Simulation summary

We ran r2SCAN+rVV10 on a gain peak (mostly the rock of CH3 bonded to N; the lower in wavenumber of 2 such) in the infrared difference spectrum (after less before, reacting groups only, field normal to the surface, 20 cm-1 line width) of the step SiMe3(NMe2) → SiMe3* + NMe2* on p(2×2) buckled-dimer reconstruction of clean Si(100) (1.2 nm² cell) (remark: not checked against measurements; this method's intensities are noisy on Si and Ge, and weak ones by twofold or more; the product may have lower forms) and found that its infrared intensity gained (per cell, as that of one line of the same height) is 1.9 km/mol.
We ran r2SCAN+rVV10 on a gain peak (mostly the antisymmetric deformation of CH3 bonded to O) in the infrared difference spectrum (after less before, reacting groups only, field normal to the surface, 20 cm-1 line width) of the step O-H* + SiPh(OMe)3 → O-SiPh(OMe)2* + MeOH on a-SiO2 surface at a coverage of 4.1 OH/nm² (1.5 nm² cell) (remark: not checked against measurements; one small patch, and a learned potential made the glass; the product may have lower forms) and found that its infrared intensity gained (per cell, as that of one line of the same height) is 7.3 km/mol.